{"compound": "W5Mo(110)", "space_group": "No. 12", "system": "6.0 Å thick", "method": "DFT-HSE06", "density of states within about 0.2 eV of the Fermi level [states/eV per atom]": 0.718}
{"compound": "A15 Cr3Ge", "system": "Sb_Ge, site fraction 1/8", "method": "DFT (LDA)", "density of states within about 0.4 eV of the Fermi level [states/eV per atom]": 0.767}
{"compound": "Mg2GaAl3O8", "space_group": "No. 160", "system": "neutral V_Mg (6-fold site), cell size N_atoms = 56", "method": "DFT-r2SCAN", "net spin moment of the cell [μB]": 2, "largest spin moment on one atom [μB]": 0.466}
{"compound": "PdNi7", "space_group": "No. 225", "system": "neutral V_Ni (next to 12 Ni), in the nickel-rich limit, using a cell of 32 atoms", "method": "DFT-r2SCAN", "defect formation energy [eV]": 1.65}
{"compound": "SiAs2", "system": "neutral Si vacancy (site 1 of 2) in a sheet, 48-atom cell, As-rich", "method": "DFT-HSE06", "defect formation energy [eV]": 2.39}
{"compound": "AgInSe2", "space_group": "Pna21", "system": "(010) surface, 8.5 Å film", "method": "DFT-HSE06", "surface energy [J/m²]": 0.28}
{"compound": "Mo3GeSi5(010)", "space_group": "No. 44", "system": "4.8 Å thick", "method": "DFT-HSE06", "calculated band gap [eV]": 0.00}
{"compound": "SrCaZnAs2", "space_group": "No. 36", "method": "DFT-r2SCAN", "lattice constant a [Å]": 4.272, "lattice constant b [Å]": 16.63, "lattice constant c [Å]": 7.063}
{"compound": "L21 TiCu2Al", "system": "Au_Al, site fraction 1/8", "method": "HISS", "density of states within about 0.4 eV of the Fermi level [states/eV per atom]": 0.261}
{"compound": "Co3Ni", "space_group": "No. 166", "method": "MEAM (force field)", "bulk modulus [GPa]": 204}
{"compound": "Cs2PbBr4", "space_group": "No. 12", "method": "DFT-r2SCAN", "volume [Å³ per atom]": 40.4}
{"compound": "EuAu2Ge2(100)", "space_group": "No. 139", "system": "6.6 Å thick", "method": "DFT-PBEsol", "remark": "doubtful", "density of states within about 0.2 eV of the Fermi level [states/eV per atom]": 1.480}
{"compound": "Hf4Zr3C2N5", "space_group": "No. 1", "system": "neutral V_Zr (site 1 of 3), cell size N_atoms = 42", "method": "HSEsol", "density of states within about 0.4 eV of the Fermi level [states/eV per atom]": 0.204}
{"compound": "CoPt4Cu5", "space_group": "No. 2", "method": "MACE-MPA-0 (machine-learned potential)", "remark": "without LO-TO splitting", "top optical phonon [cm⁻¹]": 213}
{"compound": "ScTeSe", "space_group": "Cmcm", "method": "MACE-MPA-0 (machine-learned potential)", "energy of formation [eV per atom]": -1.26}
{"compound": "Mg5Pt3(101)", "space_group": "No. 140", "system": "11.7 Å thick", "method": "N12", "remark": "doubtful", "density of states within about 0.2 eV of the Fermi level [states/eV per atom]": 0.430}
{"compound": "Rh4Co", "space_group": "No. 87", "system": "neutral Co_Rh, cell size N_atoms = 30", "method": "BEEF-vdW", "density of states within about 0.4 eV of the Fermi level [states/eV per atom]": 1.431, "spin polarisation near the Fermi level [%]": -4.27, "net spin moment of the cell [μB]": 15.58, "largest spin moment on one atom [μB]": 1.720}
{"compound": "SmOF", "space_group": "R-3m", "system": "(0001) surface, 6.4 Å film", "method": "DFT-r2SCAN", "remark": "doubtful: the cells may be in different spin or electronic states, so their differences needn't come from the stated change", "density of states within about 0.2 eV of the Fermi level [states/eV per atom]": 1.788}
{"compound": "PtCu8(001)", "space_group": "No. 139", "system": "7.3 Å thick", "method": "DFT-r2SCAN", "remark": "doubtful", "density of states within about 0.2 eV of the Fermi level [states/eV per atom]": 0.338}
{"compound": "Cr8C5P3", "space_group": "No. 5", "method": "DFT-PBEsol", "remark": "doubtful: the cell and its end members may not have kept one structure", "energy of mixing from CrP and CrC in the Cmcm structure [meV/atom]": 144.1}
{"compound": "CaNi3Al2", "space_group": "No. 191", "method": "rev-vdW-DF2", "density of states within about 0.4 eV of the Fermi level [states/eV per atom]": 0.448}
{"compound": "ZnSe(11-20)", "space_group": "No. 160", "system": "6.0 Å thick", "method": "DFT-HSE06", "mean distance to the nearest neighbour [Å]": 2.406, "distance between the film's outermost nuclei [Å]": 4.312, "shortest distance between two atoms [Å]": 2.376}
{"compound": "Au2GaTe3", "space_group": "Cc", "system": "(010) surface, 19.7 Å film", "method": "DFT-PBEsol", "work function [eV]": 4.95}
{"compound": "Fe2Pt3", "space_group": "Fdd2", "system": "(100) surface, 9.2 Å film", "method": "DFT-HSE06", "net moment [μB per atom]": 1.61}
{"compound": "SrAg2SeTe", "space_group": "P3m1", "system": "(11-20) surface, 4.5 Å film", "method": "DFT-PBEsol", "ionization potential [eV]": 4.60}
{"compound": "Ba3Sr4", "space_group": "I4/mmm", "method": "DFT-HSE06", "density of states within about 0.4 eV of the Fermi level [states/eV per atom]": 1.195}
{"compound": "Al2PAs", "space_group": "No. 122", "method": "DFT-r2SCAN", "remark": "doubtful", "mean electron mass [electron masses]": 0.32}
{"compound": "ZrSnPt3Se10", "space_group": "No. 156", "system": "Bi_Se (site 7 of 10), site fraction 1/30", "method": "optB88-vdW", "remark": "doubtful: it includes the strain energy of another functional's geometry", "substitution energy [eV]": 0.59}
{"compound": "Zr2Ni4ZnAl(10-10)", "space_group": "No. 164", "system": "3.5 Å thick", "method": "DFT-HSE06", "remark": "doubtful: it includes the strain energy of another functional's geometry", "surface energy [J/m²]": 2.43}
{"compound": "ScZrTi2P2", "space_group": "No. 107", "system": "neutral V_Ti, 30-atom cell, chemical potentials of the pure elements", "method": "DFT (LDA)", "remark": "doubtful: it includes the strain energy of another functional's geometry", "defect formation energy [eV]": 1.89}
{"compound": "TiCu3", "space_group": "No. 194", "method": "EAM (force field)", "lowest optical phonon at the zone centre (negative if imaginary) [cm⁻¹]": 55.88}
{"compound": "TiVZn4(110)", "space_group": "No. 123", "system": "3.8 Å thick", "method": "DFT-r2SCAN", "remark": "doubtful", "density of states within about 0.2 eV of the Fermi level [states/eV per atom]": 0.479}